DFT results

| crystal | symmetry | method | result |
|---|---|---|---|
| GdY2N3 | P-3m1 | r²SCAN | total magnetic moment per atom 1.2 μB per atom |
| Ca2Ga3InPt2 | Cm, no. 8 | r²SCAN | mean atomic volume 20 A^3/atom |
| Al5Pt3Si | C2/c, no. 15 | r²SCAN | formation energy per atom -0.9 eV/atom |
| α-CoC2O4·2H2O | - | r2SCAN+U+rVV10 | ⟨q_Bader⟩(Co) 1.47 e; ⟨q_Bader⟩(H) 0.64 e; ⟨q_Bader⟩(C) 1.74 e; ⟨q_Bader⟩(O) -1.25 e |
| Rb2TiCl2F4 | C2/m | r²SCAN | mean atomic volume 21 A^3/atom |
| Au2Ga4Zr3 | C2/m, no. 12 | r²SCAN | interband ε2 at 3 eV 17; interband ε2 at 5 eV 11 |
| Hf2Sn | Cmmm, no. 65 | r²SCAN | absorption cross section per unit volume of a small sphere in water from 400 to 700 nm 14 μm²/μm³; absorption cross section per unit volume of a small sphere in water from 700 to 1350 nm 5.1 μm²/μm³ |
| Ge2NbZr2 | P4/mbm, no. 127 | r²SCAN | ⟨q_Bader⟩(Zr) 1.34 e; ⟨q_Bader⟩(Nb) 0.28 e; ⟨q_Bader⟩(Ge) -1.49 e |
| Ca2O5Pu | C2/c, no. 15 | HSE | theoretical smallest direct band-gap energy Eg,dir 2.97 eV |
| monoclinic lanthanum cobalt manganite | - | HSE | max abs(m) in Mn atomic spheres 2.75 μ_B; max abs(m) in Co atomic spheres 2.56 μ_B |
| NH4ZnBr3 | P1 | HSE | theoretical smallest direct band-gap energy Eg,dir 4.71 eV; theoretical band gap with SOC 4.64 eV |
| GePd2Sb | P21/c, no. 14 | r²SCAN | average QTAIM atomic volume of Pd 17.9 Å³; average QTAIM atomic volume of Ge 16.1 Å³; average QTAIM atomic volume of Sb 21.9 Å³ |
| DyRb2Te4Y | P2/m, no. 10 | r2SCAN+rVV10 | formation energy per atom -1.7 eV/atom |
| CaSb2Zr | R-3m, no. 166 | r2SCAN+rVV10 | wavelength of the dip in R(λ) 590 nm; reflectance at the dip minimum 30 % |
| Ag2F6Pd | P42/mnm, no. 136 | r²SCAN | Ag 4d orbital occupancy per atom 9.8; centroid of the occupied Ag 4d PDOS (E_VBM = 0) -1.03 eV; Pd 4d orbital occupancy per atom 7.7; centroid of the occupied Pd 4d PDOS (E_VBM = 0) -3.85 eV; F 2p orbital occupancy per atom 5.6; centroid of the occupied F 2p PDOS (E_VBM = 0) -4.15 eV |
| BeRu3U2 | R-3m, no. 166 | r²SCAN | absorption cross section per unit volume of a small sphere in water from 400 to 700 nm 8.6 μm²/μm³; absorption cross section per unit volume of a small sphere in water from 700 to 1350 nm 2.7 μm²/μm³ |
| La2PdPt | R-3m, no. 166 | r²SCAN | La 5d contribution to N(EF) in states per eV per La atom 0.65; La 4f contribution to N(EF) in states per eV per La atom 0.087; Pd 4d contribution to N(EF) in states per eV per Pd atom 0.047; Pt 5d contribution to N(EF) in states per eV per Pt atom 0.055 |
| Mo6Ti | R-3m, no. 166 | r²SCAN | worst-axis ρ0λ 10.7 ×10⁻¹⁶ Ω m² |
| AsBiRh | P21/c, no. 14 | r²SCAN | G 64.4 GPa; Young modulus 163 GPa; negative ratio of transverse to axial strain 0.26; crystal density 10.2 g/cc; K 114 GPa; A^U 0.61 |
| BrCuGa2Se3 | Cm, no. 8 | r2SCAN+rVV10 | theoretical smallest direct band-gap energy Eg,dir 0.85 eV |
| C4O2Ti9 | P-3c1, no. 165 | r²SCAN | total magnetic moment per atom 0.1 μB per atom |
| Li2MgNpS4 | P2/m, no. 10 | r²SCAN | principal EFG component Vzz at the Mg site -0.185 ×10²¹ V/m²; ηQ(Mg) 0.40; unsigned quadrupole coupling constant (QCC) of Mg 0.889 MHz; maximum magnesium nuclear quadrupole resonance (NQR) frequency 0.259 MHz |
| AgBaZn2 | Cmcm, no. 63 | r²SCAN | Ba 5p orbital occupancy per atom 6.0; occupied Ba 5p band center relative to the Fermi level -14.23 eV; Ag 4d orbital occupancy per atom 9.9; occupied Ag 4d band center relative to the Fermi level -5.37 eV; Zn 3d orbital occupancy per atom 10; occupied Zn 3d band center relative to the Fermi level -7.41 eV |
| CeCu2S5Sr2 | C2/m, no. 12 | r²SCAN | hole effective mass along b 0.80 m₀; m* of holes at 3° from the a-axis 1.8 m₀; m* of holes at 3° from the normal to (001) 16 m₀ |
| F8Hg3Tl2 | C2/m, no. 12 | r2SCAN shifted to the HSE06 gap | absorption threshold for vertical transitions at α = 1 μm⁻¹ 3.20 eV; theoretical absorption onset relative to the band gap 0.29 eV; absorption threshold for vertical transitions at α = 10 μm⁻¹ 3.72 eV; α at 589 nm (direct transitions only) 0.00 per μm; theoretical maximum power conversion efficiency of a 0.5 μm thick solar cell from direct absorption 2.8 % |
| TaNbSe4 | P-6m2 | r2SCAN+rVV10 | principal EFG component Vzz at the Ta site -17.9 ×10²¹ V/m²; ηQ(Ta) 0.00; unsigned quadrupole coupling constant (QCC) of Ta 1370 MHz; maximum tantalum nuclear quadrupole resonance (NQR) frequency 294 MHz; principal EFG component Vzz at the Nb site -7.95 ×10²¹ V/m²; ηQ(Nb) 0.00 |
| B2FeMnSc | I-4m2, no. 119 | r²SCAN | worst-axis ρ0λ 78.0 ×10⁻¹⁶ Ω m² |
| Pd5ScZr4 | P4/mmm, no. 123 | r²SCAN | formation energy per atom -0.6 eV/atom |
| Ba2ZrTe2S2 | I4/mmm | r2SCAN+rVV10 | G 27.1 GPa; Young modulus 68.9 GPa; negative ratio of transverse to axial strain 0.27; crystal density 5.18 g/cc; K 49.8 GPa; A^U 1.2 |
| GeSe2Y3 | Immm, no. 71 | r²SCAN | reflectance at a wavelength of 450 nm 31 %; reflectance at a wavelength of 550 nm 31 %; reflectance at a wavelength of 633 nm 31 %; reflectance at a wavelength of 650 nm 30 % |
| AlHf2Pd | P4/nmm, no. 129 | r²SCAN | absorption cross section per unit volume of a small sphere in water from 400 to 700 nm 17 μm²/μm³; absorption cross section per unit volume of a small sphere in water from 700 to 1350 nm 5.7 μm²/μm³ |
| Cu4HfSc | P4/mmm, no. 123 | r²SCAN | worst-axis ρ0λ 56.6 ×10⁻¹⁶ Ω m²; degree of spin polarization of the current -22 % |